Calculated properties

DFT (r2SCAN) run on CuRh4Sr2Sb3 in P-4m2 finished: computed band gap = 0.00 eV
hybrid DFT (HSE06) run on scandium sesquitelluride in Fddd, ε_biax = +1.5% in the (100) plane finished: computed minimum direct energy gap = 0.722 eV, ΔE vs. the undeformed cell = 3.405 meV per atom, mean in-plane normal stress in the tension-positive convention = 1.144 GPa
DFT (PBEsol) run on Pt3Hf5 in P-4m2 finished: E_form = -0.75 eV atom⁻¹
DFT (PBEsol) run on IrAsS in Pmn2_1 finished: hole effective mass (harmonic mean over directions) = 0.442 m_e, isotropic shear modulus μ (Hill approximation) = 101.8 GPa, E_VRH = 256.9 GPa, median of the energy distribution of optical transitions = 4.000 eV, VRH Poisson's ratio = 0.262
DFT (r2SCAN) run on GaFeV2N in P4/mmm finished: computed band gap = 0.00 eV
SevenNet-l3i5 (machine-learned potential) run on Ni2MoNbTi4 in P4/mmm finished: compression modulus = 154 GPa
DFT (r2SCAN) run on ordered Sn0.6Si0.4 in R-3m, ε_biax = +2% in the (0001) plane finished: volume = 29.6 Å³ per atom
GFN1-xTB (tight binding) run on ZnPb3Te4 in R-3m finished: lowest optical-branch frequency at the BZ center (negative for an imaginary mode) = 53.98 1/cm
DFT (r2SCAN) run on WMoO6, sheet, +0.8% biaxial strain in its plane finished: hole effective mass (harmonic mean over directions) = 1.182 m_e, ΔE vs. the undeformed cell = 1.183 meV per atom, mean in-plane stress (σ_xx + σ_yy)/2 (negative in compression) = 1.622 N/m
r²SCAN+rVV10 run on Ge2Ga2Te5 in P-3m1, biaxially strained by +1% in the (0001) plane, cell otherwise fixed finished: computed band gap = 0.00 eV
DFT (r2SCAN) run on Mo5Ge3 in I4/mcm, shear strain of +2.25% between the [100] and [001] directions finished: computed band gap = 0.00 eV [measured: unstrained Mo5Ge3 (I4/mcm): band gap 0 eV (metallic, no gap)]
PBEsol+SOC run on Ni2Fe2CoMn in P2/m finished: magnetic moment = 1.17 μB/atom